DFT results

With r2SCAN+rVV10, we obtain for Ba3SrCa2Te6 [#12] an electron mass (at 25° from c) of 0.37 m_e and an electron mass (across that direction) of 0.38 m_e.
With r2SCAN, we obtain for Sc2HfZn3 [#123] an elastic constant (C11) of 128 GPa, an elastic constant (C12) of 78.9 GPa, an elastic constant (C13) of 76.4 GPa, an elastic constant (C33) of 131 GPa, an elastic constant (C44) of 81.5 GPa and an elastic constant (C66) of 78.2 GPa.
With r2SCAN+rVV10, we obtain for C8H2ClIN2S2Se2 [#7] an energy above hull of 431 meV/atom, a cohesive energy of 4.72 eV/atom, a density of 2.86 g/cm³ and a formation energy with spin-orbit coupling of 0.291 eV/atom.
Calculations on Cs4SrU3O12 [Im-3m] with r2SCAN yield a formation energy of -3.00 eV per atom.